DFT results

formula, space group, functional, result
BaIrSn3, I4mm, r2SCAN meta-GGA, volume 26.7 A^3/atom
BaAgCr2O8, P-1, r2SCAN meta-GGA, theoretical minimum vertical gap between the valence and conduction bands 0.67 eV
K2TiCl4F, P4/mmm, r2SCAN+U+rVV10, largest spin magnetic moment in an atom-centered sphere 0.69 μB
Tc2O5F4, P21/c, r2SCAN + SOC, r2SCAN Eg w/ SOC 2.37 eV
Sr2ScAlO5, Ima2, r2SCAN meta-GGA, r2SCAN band gap before spin-orbit correction 3.88 eV
La2MgIr2Al, Ibam, r2SCAN meta-GGA, real dielectric function ε1(633 nm) -2.9; Im(ε) at 633 nm 15
C3HI2NS, P21/c, r2SCAN+rVV10, energy spacing of the two uppermost valence bands 0.01 eV
Cu3VTe2S2, Cmm2, r2SCAN + SOC, VB spin splitting 8 meV; valence-band spin-splitting coefficient α 0.24 eV Å; CB spin splitting 0.00 meV
Ag2PbPuCl8, P-1, r2SCAN+U, energy above the ground-state hull 34 meV/atom; mass density 4.63 g/cm³
CsErS2, P63/mmc, r2SCAN+rVV10, stiffness coefficient c11 88.6 GPa; stiffness coefficient c12 29.5 GPa; stiffness coefficient c13 27.4 GPa; stiffness coefficient c33 99.1 GPa; stiffness coefficient c44 27.8 GPa
BaCoSi2, Pmmn, r2SCAN meta-GGA, stiffness coefficient c11 187 GPa; stiffness coefficient c12 69.7 GPa; stiffness coefficient c13 19.8 GPa; stiffness coefficient c22 145 GPa; stiffness coefficient c23 36.2 GPa; stiffness coefficient c33 126 GPa
LaVSn3, P63/mmc, r2SCAN meta-GGA, fraction of incident sunlight absorbed by an opaque specimen 42 %; T_vis of a 10 nm film 14 %; width of the hyperbolic region 0.00 eV; interband ε2 averaged over 800–2500 nm 24
La2Ag3ZnIn4, P-4m2, r2SCAN meta-GGA, R at λ = 450 nm 46 %; R at λ = 550 nm 50 %; R at λ = 633 nm 57 %; R at λ = 650 nm 57 %
ScTaB4, Immm, r2SCAN meta-GGA, mean Bader charge on scandium atoms 1.54 e; mean Bader charge on tantalum atoms 1.51 e; mean Bader charge on boron atoms -0.76 e
NbW6Mo, P4/mmm, r2SCAN meta-GGA, ρλ figure of merit along the worst transport axis 11.6 ×10⁻¹⁶ Ω m²
Ni2FeTe2, P21/m, r2SCAN meta-GGA, net magnetization 0.60 Bohr magnetons per atom
Ti2Mn4Al3, P-3m1, r2SCAN meta-GGA, stiffness coefficient c11 203 GPa; stiffness coefficient c12 57.5 GPa; stiffness coefficient c13 15.3 GPa; stiffness coefficient c33 238 GPa; stiffness coefficient c44 58.6 GPa; stiffness coefficient c14 28.8 GPa
K4Ag3Cl10, I4/mmm, r2SCAN+rVV10, "number of 3p electrons per potassium atom in filled states 6.0; potassium 3p band centre (filled states only, Fermi level at zero) -12.59 eV; number of 4d electrons per silver atom in filled states 9.5; silver 4d band centre (filled states only, Fermi level at zero) -3.70 eV; number of 3p electrons per chlorine atom in filled states 5.6; chlorine 3p band centre (filled states only, Fermi level at zero) -2.42 eV"
SrAl2Ge2O8, C2/c, r2SCAN meta-GGA, mean Bader charge on strontium atoms 1.71 e; mean Bader charge on aluminum atoms 2.57 e; mean Bader charge on germanium atoms 2.51 e; mean Bader charge on oxygen atoms -1.49 e
WMnAl2, P4mm, r2SCAN meta-GGA, ε2 at 0.5 eV excluding the intraband (Drude) term 0.18; ε2 at 0.75 eV excluding the intraband (Drude) term 0.60; ε2 at 1 eV excluding the intraband (Drude) term 3.5; ε2 at 1.25 eV excluding the intraband (Drude) term 7.6; ε2 at 1.5 eV excluding the intraband (Drude) term 23; ε2 at 2 eV excluding the intraband (Drude) term 25
Y3Ir2In4, P-6, r2SCAN meta-GGA, ΔEf -0.77 eV/atom
SmPdZn, P-62m, r2SCAN meta-GGA, ΔEf -0.75 eV/atom
ZrCu4, I4/m, r2SCAN meta-GGA, "number of 4d electrons per zirconium atom in filled states 3.5; zirconium 4d band centre (filled states only, Fermi level at zero) -2.83 eV; number of 3d electrons per copper atom in filled states 9.7; copper 3d band centre (filled states only, Fermi level at zero) -3.49 eV"
Sc7Au2Te2, Imm2, r2SCAN meta-GGA, 3d-projected local density of states at the Fermi level per eV per scandium atom 1.04; 5d-projected local density of states at the Fermi level per eV per gold atom 0.079; 5s-projected local density of states at the Fermi level per eV per tellurium atom 0.009; 5p-projected local density of states at the Fermi level per eV per tellurium atom 0.033
Sr3Zn2, Immm, r2SCAN meta-GGA, volume 36.9 A^3/atom
SrGa2Si2O8 feldspar, -, r2SCAN meta-GGA, theoretical bandgap 4.67 eV
La4PtO7, C2/m, r2SCAN meta-GGA, mean Bader charge on lanthanum atoms 2.10 e; mean Bader charge on platinum atoms 0.75 e; mean Bader charge on oxygen atoms -1.31 e
GdO(IO3), Pca21, r2SCAN+rVV10, net magnetization 0.00 Bohr magnetons per atom
Nb3Co8Pt, P3m1, r2SCAN meta-GGA, ρλ figure of merit along the worst transport axis 26.1 ×10⁻¹⁶ Ω m²; degree of spin polarization of the current 36 %
CsNiPaS3, P21/m, r2SCAN+rVV10, m(Ni) -0.22 μB; m(Pa) 0.23 μB
CaLaFeO4, C2221, r2SCAN+U, number of 2p electrons per oxygen atom in filled states 5.1; DOS-weighted average of E − E_VBM over occupied O 2p states -2.54 eV
LaNi3Zn9, C2/m, r2SCAN meta-GGA, volume-normalized absorption cross section of a small nanosphere in water (400–700 nm) 15 μm²/μm³; volume-normalized absorption cross section of a small nanosphere in water (700–1350 nm) 5.0 μm²/μm³